DFT results

Calculations on L10 MnGa (P4/mmm) with GGA-PBE (remark: without LO-TO splitting) yield a highest-frequency Γ mode without LO–TO splitting of 258 cm^-1.
With GGA-PBEsol, we obtain for ordered AlSb0.25P0.75 (P-43m) (+1% uniaxial strain along [001]) (remark: without LO-TO splitting) a highest-frequency Γ mode without LO–TO splitting of 404 cm^-1.